Calculated properties

RPBE on r2SCAN geometries predicts that interstitial Sb diffusion in Mo₃Si (trimolybdenum silicide) (#223) (remark: not checked against measurements) has an activation energy for migration in three dimensions of 2.95 eV, a transition-state solution energy of Sb, highest saddle, vs. elemental bulk Sb of 10.25 eV, an energy of the true interstitial relative to the lowest-energy configuration, in which it occupies a host site of 1.83 eV and an interstitial migration energy E_m along a path that never takes a substitutional site of 1.12 eV. r2SCAN predicts that vacancy-mediated migration of Ti in Al (aluminum) (#225) (occupying the Al lattice site, associated with a missing Al atom) (remark: not checked against measurements) has an activation energy for migration in three dimensions of 1.70 eV, a maximum saddle-point energy of the dopant-moving jumps, with the lowest dopant–vacancy pair as zero of 1.70 eV and a binding energy of the solute–vacancy pair (positive values mean binding) of 0.09 eV. PBEsol on r2SCAN geometries predicts that vacancy-mediated migration of Zr in V₂AlC (vanadium aluminum carbide) (#194) (occupying the Al lattice site, associated with a missing Al atom) (remark: not checked against measurements; an upper bound; activation energies built on it missed their lab check) has a barrier to migration parallel to the (001) plane of 0.83 eV and a maximum saddle-point energy of the dopant-moving jumps, with the lowest dopant–vacancy pair as zero of 0.66 eV. PBEsol on r2SCAN geometries predicts that interstitial Os diffusion in Ta₅N₆ (tantalum nitride) (#193) (remark: not checked against measurements; may be a little too low, as the path may rely on the cell's periodic images) has a barrier to migration parallel to the (001) plane of 3.37 eV, an upper bound on the 3D migration barrier of 5.05 eV and a transition-state solution energy of Os, highest saddle, vs. elemental bulk Os of 8.74 eV. r2SCAN predicts that interstitial Os diffusion in TaSi₂ (tantalum disilicide) (#180) (remark: not checked against measurements) has an energy barrier for migration parallel to [001] of 2.14 eV, an activation energy for migration in three dimensions of 2.17 eV and a transition-state solution energy of Os, highest saddle, vs. elemental bulk Os of 5.58 eV. PBEsol on r2SCAN geometries predicts that vacancy-mediated migration of W in Mo-Al compound Mo₃Al (#223) (occupying the Mo lattice site, associated with a missing Mo atom) (remark: not checked against measurements; activation energies built on it missed their lab check) has an energy barrier for migration parallel to [100] of 3.48 eV, an upper bound on the 3D migration barrier of 3.61 eV and a maximum saddle-point energy of the dopant-moving jumps, with the lowest dopant–vacancy pair as zero of 3.47 eV. r2SCAN predicts that interstitial Cl diffusion in theta-aluminum oxide (#12) (path: the lowest for long-range travel along one line, charge +1) (remark: not checked against measurements) has a diffusion barrier of 0.25 eV. HSE06 gives the Be–vacancy pair moving on the Ca sublattice in CaF₂ (calcium fluoride) (#225) (path: the lowest for long-range travel, charge -2) (remark: not checked against measurements) a diffusion barrier of 1.59 eV, a migration volume ΔV_m = ∂E_m/∂P of 9.0 Å³, a strain derivative of the migration barrier for biaxial strain in the (001) plane (tensile positive), minimum over orientations of -158 meV/%, a dE_m/dε for in-plane biaxial strain, (001) plane (ε > 0 in tension, max. over orientations) of 19 meV/%, a lowest (signed) strain coefficient of the migration energy among orientations, under uniaxial tension along [110] of -69 meV/% and a max. dE_m/dε over orientations (uniaxial stress ∥ [110], tensile ε > 0) of 60 meV/%. r2SCAN predicts that interstitial N diffusion in zinc-blende gallium(III) arsenide (path: the lowest for long-range travel, charge -1) has a diffusion barrier of 1.61 eV. PBEsol on r2SCAN geometries predicts that vacancy-mediated migration of Bi in TaC (tantalum monocarbide) (#225) (occupying the C lattice site, associated with a missing C atom) (remark: not checked against measurements; activation energies built on it missed their lab check) has an activation energy for migration in three dimensions of 4.05 eV and a maximum saddle-point energy of the dopant-moving jumps, with the lowest dopant–vacancy pair as zero of 3.76 eV. RPBE predicts that diffusion of the pair of substitutional B and a vacancy on Si sites along the (103)[010] symmetric tilt grain boundary in C11b WSi2 (remark: not checked against measurements) has a barrier height for diffusive migration along [010] of 1.61 eV, a barrier height for diffusive migration along [3̄01] of 2.22 eV, a lowest activation energy for migration along the boundary minus that in the bulk of 0.97 eV and a migration barrier in the easiest direction minus the bulk's, plus the segregation energy of -0.77 eV. optB86b-vdW on r2SCAN geometries gives vacancy-mediated migration of Cd in Rh (rhodium metal) (#225) (occupying the Rh lattice site, associated with a missing Rh atom) (remark: not checked against measurements) an activation energy for migration in three dimensions of 1.88 eV, a maximum saddle-point energy of the dopant-moving jumps, with the lowest dopant–vacancy pair as zero of 0.87 eV and a binding energy of the solute–vacancy pair (positive values mean binding) of 0.28 eV. PBEsol on r2SCAN geometries predicts that interstitial Os diffusion in ZrC (zirconium monocarbide) (#225) (remark: not checked against measurements) has an activation energy for migration in three dimensions of 0.82 eV and a transition-state solution energy of Os, highest saddle, vs. elemental bulk Os of 9.29 eV. r2SCAN predicts that diffusion of the pair of substitutional P and a vacancy on Rh sites along the Σ5 (310)[001] symmetric tilt grain boundary in CsCl-type RhAl (remark: not checked against measurements) has a barrier height for diffusive migration along [001] of 2.03 eV. r2SCAN gives interstitial Mg diffusion in NbB₂ (niobium diboride) (#191) (remark: not checked against measurements; the ideal crystal is unstable in this method) a barrier to migration parallel to the (001) plane of 2.67 eV, an activation energy for migration in three dimensions of 3.00 eV, a transition-state solution energy of Mg, highest saddle, vs. elemental bulk Mg of 12.26 eV, an energy of the true interstitial relative to the lowest-energy configuration, in which it occupies a host site of 2.34 eV and an interstitial migration energy E_m along a path that never takes a substitutional site of 0.32 eV. PBEsol on r2SCAN geometries predicts that vacancy-mediated migration of Bi in NiAl (nickel monoaluminide) (#221) (Bi substituting for Ni together with an Ni vacancy as the initial state, whose lowest-energy solute-vacancy complex places Bi on an Al site) (remark: not checked against measurements; an upper bound; activation energies built on it missed their lab check) has an activation energy for migration in three dimensions of 2.46 eV and a maximum saddle-point energy of the dopant-moving jumps, with the lowest dopant–vacancy pair as zero of 1.14 eV. RPBE on r2SCAN geometries gives vacancy-mediated migration of Pd in Hf (hafnium) (#194) (occupying the Hf lattice site, associated with a missing Hf atom) (remark: not checked against measurements) a barrier to migration parallel to the (001) plane of 0.63 eV, an upper bound on the 3D migration barrier of 0.73 eV, a maximum saddle-point energy of the dopant-moving jumps, with the lowest dopant–vacancy pair as zero of 0.63 eV and a binding energy of the solute–vacancy pair (positive values mean binding) of 0.06 eV. RPBE on r2SCAN geometries gives vacancy-mediated migration of Ga in TiC (titanium monocarbide) (#225) (occupying the C lattice site, associated with a missing C atom) (remark: not checked against measurements; activation energies built on it missed their lab check) an activation energy for migration in three dimensions of 2.43 eV and a maximum saddle-point energy of the dopant-moving jumps, with the lowest dopant–vacancy pair as zero of 1.49 eV. RPBE on r2SCAN geometries gives interstitial Si diffusion in ZrB₂ (zirconium diboride) (#191) (remark: not checked against measurements; a lower path may be missing) a barrier to migration parallel to the (001) plane of 4.19 eV. PBEsol predicts that diffusion of the interstitial B along the Σ5 (310)[001] symmetric tilt grain boundary in θ-CuAl2 (remark: not checked against measurements; some host atoms leave their sites in the lowest form) has a barrier height for diffusive migration along [001] of 0.62 eV. PBEsol on r2SCAN geometries gives interstitial Ir diffusion in Mo₂C (dimolybdenum carbide) (#60) (b > c > a) (remark: not checked against measurements; a lower, disordered structure isn't counted) an energy barrier for migration parallel to [001] of 0.72 eV, an activation energy for migration in three dimensions of 1.65 eV and a transition-state solution energy of Ir, highest saddle, vs. elemental bulk Ir of 6.42 eV. PBEsol on r2SCAN geometries predicts that Au migration by the interstitial mechanism in TiB2 (P6/mmm) (remark: not checked against measurements) has a barrier to migration parallel to the (001) plane of 2.89 eV, an upper bound on the 3D migration barrier of 3.36 eV, an energy of the true interstitial relative to the lowest-energy configuration, in which it occupies a host site of 2.45 eV and an interstitial migration energy E_m along a path that never takes a substitutional site of 0.44 eV. HSE06 predicts that interstitial He diffusion in zinc-blende gallium(III) phosphide (#216) (path: the lowest for long-range travel, charge 0) (remark: not checked against measurements) has a diffusion barrier of 0.74 eV, a migration volume ΔV_m = ∂E_m/∂P of 2.4 Å³, a ∂E_m/∂ε_biax in the (001) plane, tensile strain positive of -15 meV/%, a lowest (signed) strain coefficient of the migration energy among orientations, under uniaxial tension along [110] of -26 meV/% and a max. dE_m/dε over orientations (uniaxial stress ∥ [110], tensile ε > 0) of 12 meV/%. PBEsol on r2SCAN geometries gives vacancy-mediated migration of Fe in Ti₂AlC (titanium aluminum carbide) (#194) (occupying the Al lattice site, associated with a missing Al atom) (remark: not checked against measurements; activation energies built on it missed their lab check) a barrier to migration parallel to the (001) plane of 0.89 eV and a maximum saddle-point energy of the dopant-moving jumps, with the lowest dopant–vacancy pair as zero of 0.44 eV.